Calculated properties

| compound | system | method | length of the defect's C-C bond [Å] |
|---|---|---|---|
| 4H-SiC | Al(Si)–C(i) center, 4H polytype, charge +1, Cs symmetry | PBEsol at r²SCAN's lattice | 1.264 |